HSE06 hybrid DFT run on Mg4CeNdSi4 [#139] (remark: doubtful: it includes the strain energy of another functional's geometry) finished: mixing enthalpy with respect to P4/mmm Mg2CeSi2 and P4/mmm Mg2NdSi2 = -1.665 meV/atom
r2SCAN meta-GGA run on CsYIn2Cl6 [#146], Y(In)⁰ (site 2 of 2), 30-atom cell finished: mean outward relaxation of the nearest neighbours around the defect = -0.360 angstrom, largest displacement magnitude among host-lattice atoms = 0.729 angstrom
HSE06 hybrid DFT run on Mg2Cd3Se5 [#8], Sb(Se) (site 1 of 5), 1 in 15 (remark: doubtful: a hybrid seldom loses a moment, so this one has probably kept a false state from its start) finished: computed largest spacing between adjacent energy levels near the Fermi level = 1.341 eV, computed energy gap between occupied and unoccupied states = 0.000 eV, net spin magnetic moment per cell = 0.000 μ_B, maximum local spin moment = 0.000 μ_B
HSE06 hybrid DFT run on La2Hf2O5Se2 [#139] finished: formation energy per atom = -3.3 eV/atom
DFT (PBEsol) run on Al2AsP [#123] finished: computed energy band gap = 0.0 eV
r2SCAN meta-GGA run on Hf4Ti3C3N4 [#160], Mn(Ti) (site 2 of 3), 16.7% Mn finished: a = 3.171 angstrom, lattice constant c = 53.94 angstrom, ⟨d_NN⟩ (dopant site, 6-fold coordination) = 2.262 angstrom, relative change in volume per atom = 0.798 %
HSE06 hybrid DFT run on strontia [#194], (10-11) face, 6.0 Å film finished: ⟨d_NN⟩ = 2.310 angstrom, slab thickness between the outermost nuclei = 4.698 angstrom, smallest interatomic separation = 2.277 angstrom
PBEsol+SOC run on BaFeTeO6 [P312], neutral Te interstitial, 27-atom cell (remark: doubtful: the moment doesn't fit the electron count, so bands are partly filled on this k-mesh) finished: net spin magnetic moment per cell = 11.87 μ_B, maximum local spin moment = 3.427 μ_B, maximum absolute site-resolved orbital moment m_orb = 0.074 μ_B
r2SCAN+SOC run on La4Bi2AsN2 [#12], (010) face, 4.2 Å film finished: density of states N(E) averaged over approximately E_F ± 0.2 eV = 0.530 states/eV per atom
TASK run on hexagonal YH3O3, (10-10) face, 10.8 Å film (remark: doubtful: the result may have an error that comes from the set-up or the analysis) finished: computed minimum direct band gap = 5.793 eV
MS0 run on monoclinic yttrium(III) oxide [#12], Si(O) (site 3 of 5), 1 in 27 (remark: doubtful: it includes the strain energy of another functional's geometry) finished: ΔE_sub = 10.6 eV
DFT-LDA run on CuC3NH4I [#2] (remark: doubtful: it includes the strain energy of another functional's geometry) finished: formation energy per atom = -0.2 eV/atom
HSE06 hybrid DFT run on Hf3TiBi2P2 [P3m1] finished: computed energy band gap = 0.0 eV
DFT (PBEsol) run on Hf2Ta4NbC7 [I4mm] finished: density of states N(E) averaged over approximately E_F ± 0.4 eV = 0.291 states/eV per atom, G_VRH = 225.3 GPa, aggregate Young's modulus Y (VRH) = 545.0 GPa, c11 = 594.8 GPa, c12 = 226.3 GPa, c13 = 115.3 GPa
DFT-LDA run on Hf6VSb2 [#189] finished: density of states N(E) averaged over approximately E_F ± 0.4 eV = 0.773 states/eV per atom
DFT (PBEsol) run on Ga4VO8 [#12], Si(Ga) (4-fold site), 1 in 8 finished: computed largest spacing between adjacent energy levels near the Fermi level = 1.673 eV, computed energy gap between occupied and unoccupied states = 0.000 eV